DFT results

Q: What does one-shot HSE06 on r2SCAN+rVV10 orbitals and geometries give for an isolated slab with 4 metal-atom layers built from bulk ferroelectric Pca21 HfO2 in the (011) orientation (polar axis along c, clean surfaces) (remark: this method missed its lab check; it may have no barrier to the lower form; only metastable; the k-mesh can miss a band edge)?
A: The ionisation energy I from bulk E_v at the surface with positive bound charge is 7.05 eV and the depth of the bulk valence band maximum below the vacuum level of the negative polar face is 7.73 eV.

Q: What does one-shot HSE06 on r2SCAN+rVV10 orbitals and geometries give for a vacuum-separated Hf0.5Zr0.5O2 (100) slab containing 7 cation planes and constructed from the tetragonal structure (space group P42/nmc) (clean slab, Hf and Zr on alternating planes, indexed to a 3.6 × 3.6 × 5.2 Å bulk cell) (remark: not checked against measurements; the film left that phase as it relaxed, and what it became depends on the search; the k-mesh can miss a band edge)?
A: The mean ionization potential (IP) of the top and bottom surfaces is 6.43 eV, the E_vac − E_CBM averaged over both faces is 1.40 eV and the theoretical band-gap energy (counting any surface states) is 5.03 eV.

Task: estimate the r2SCAN+rVV10 result for an isolated slab with 8 metal-atom layers built from bulk ferroelectric Pca21 ZrO2 in the (100) orientation (polar axis along c, 2 H2O adsorbed on each surface per 26 Å² cell) (remark: the same calculation in HSE06 missed its lab check; sensitive to the arrangement of H; the k-mesh can miss a band edge).
Answer: depth of the bulk valence band maximum below the average of the two surface vacuum levels 6.30 eV